Computed values

With HSE06 at r²SCAN's lattice, we obtain for the (Cl_O–H_i) defect complex in Cu2O (space group Pn-3m) (charge -2, C1 symmetry, local vibrational mode: the 3rd highest of 3) (remark: the structure may be metastable in r2SCAN) a harmonic wavenumber of 959 cm-1. Calculations on Mg on C's site next to O on C's site in C (space group Fd-3m) (charge +1, spin 3/2, about Cs symmetry, nucleus: C with 4 C at 1.52 to 1.55 Å, 5.38 Å from the atom with the most spin, mean of 2 alike) with r²SCAN on HSE06 geometries (remark: the ground state is unsure; in a test radical the isotropic part was over 25% off the all-electron value) yield an isotropic ¹³C hyperfine coupling a of 10.3 MHz and an axial ¹³C hyperfine coupling b (A∥ = a + 2b) of 1.85 MHz. Calculations on the first-order saddle point of the gas-phase OAT reaction RhH(PF3)3 + N2O -> RhH(O)(PF3)3 + N2 (triplet PES, step 2/2) with ωB97X-D3(BJ) yield a N-O distance (bond that the reaction breaks) of 1.54 Å, a N-O Mayer bond order (bond that the reaction breaks) of 0.73, a Rh-O distance (bond that the reaction forms) of 2.04 Å and a Rh-O Mayer bond order (bond that the reaction forms) of 0.66. With r²SCAN+rVV10, we obtain for perovskite CaTiO3 with 1 Ga for Ti and 1 Ta for Ti in 8 formula units (lowest arrangement found, stress-free, space group P1) (remark: not checked against measurements) a mean bond length of Ca of 2.461 Å, a shortest bond of Ca of 2.296 Å, an effective coordination number of Ca of 7.6, a largest displacement of Ca from its ideal site of 0.30 Å, a mean bond length of Ti of 1.954 Å and a shortest bond of Ti of 1.887 Å. With r²SCAN+rVV10, we obtain for the reaction SiH2Cl* → SiH2* + Cl* (decomposition of an adsorbed fragment; the group's Cl moves to a surface Ge atom that is three or more bonds from its site, and its Si atom bonds to a surface Ge atom that is two bonds from its site) at the two atoms of one dimer (Ge-SiH2Cl and Ge-Cl) on otherwise clean 2×1-reconstructed Ge(001) under an in-plane strain of −1.5% (cell cross-section 2.48 nm² parallel to the surface) (remark: a state with two lone dangling bonds may have a lower, spin-polarized form; the reference surface relaxed to a lower form) a zero-point correction to the reaction energy of -0.01 eV. Calculations on the aqueous cleavage of the Si-O bond of Si(OSiH3)3-OH (a cluster model of SiO2) by OH⁻ with N(CH3)4⁺ (3 extra explicit H2O, [preassociated etchant] = 1 M, associative mechanism) with r²SCAN-D4/SMD//B3LYP-D4 (remark: this method missed its lab check) yield a Gibbs energy barrier at 25 °C (largest rise from the reactants or any minimum reached first) of 65.7 kJ/mol and a log10 of the Eyring rate per bond in s⁻¹ (25 °C, 1 mol/L of preassociated etchant) of 1.3. Calculations on Co on Y's site in cubic Y2O3 (space group Ia-3) (charge +2, spin 3, on the Y site with 6 O at a mean 2.28 Å, about C1 symmetry, nucleus: Co with 4 O at 1.83 to 1.85 Å, part of the defect and with the most spin) with DD-PBE0 on HSE06 geometries (remark: a lower, rearranged state exists) yield a net spin on the atom (in its Voronoi cell) of 3.326 electrons. Calculations on a Zn atom (bonded to 5 O; 3.73 Å from the defect) at interstitial H (charge -1; as H on metal; nearest metals Zn at 1.6 Å, In at 1.9 Å, Ga at 3.4 Å, Zn at 3.5 Å and Zn at 3.5 Å) in non-crystalline In–Ga–Zn oxide with [In]:[Ga]:[Zn] = 2:1:2 with HSE06 on r²SCAN geometries (remark: such values missed their lab check; a learned potential made the glass; usually not the lowest form at this charge) yield a quadrupole coupling C_Q of ⁶⁷Zn of 13.9 MHz.